First-principles data

crystal & symmetry & case & method & remark & result \\
\hline
α-Al2O3 & - & pair made of a Cl substitutional on O and a H interstitial defect, charge +2, C1 symmetry, local vibrational mode: the 3rd highest of 3, a bend or wag of H across its bond to O & PBEsol at r2SCAN's lattice & - & harmonic frequency 961 cm⁻¹ \\
reaction step from Al(CH3)3* and WF6* to Al(CH3)3F* and WF5* on the W(110) facet & - & - & RPBE//rev-vdW-DF2 & this method puts whole depositions too far uphill; an adsorbed state has a lower form, perhaps behind a barrier; a pose with a barely broken bond is lower & reaction energy E_rxn, non-interacting separate adsorbates -1.46 eV \\
free-standing (001) slab of monoclinic (P21/c) HfO2 with 4 cation layers & - & 2 O per face in a 26 Å² surface unit cell, each replaced with 2 F & r2SCAN+rVV10 & not checked against measurements & surface energy (mean of both faces, relative to the crystal and free HF and H2O at 0 K) -0.94 J/m²; energy measured from bulk monoclinic (P21/c) and reservoirs of free HF and H2O at 0 K -387.5 meV per cation; energy of the exchange reaction between the bare film and HF, evolving H2O, per O replaced by 2 F (negative if exothermic) -2.422 eV; size of the vacuum-level shift from one face to the other 0.00 eV; ionization energy shift with respect to the bare film (referenced to the bulk band edge, average of both faces) 1.70 eV \\
YAu & Cmcm & axes a < c < b & PBEsol + Boltzmann transport with electron-phonon scattering & the same calculation in r2SCAN missed its lab check & phonon-limited electrical resistivity along a at 295 K 24.3 μΩ cm; ρ_b(295 K), phonon-limited 32.6 μΩ cm; electron-phonon resistivity at 295 K along [001] 26.1 μΩ cm; 295 K lattice-scattering resistivity ρ_ph (harmonic mean over the three principal axes) 27.2 μΩ cm; λ_mfp at 295 K, from ρλ/ρ_e-ph 5.57 nm \\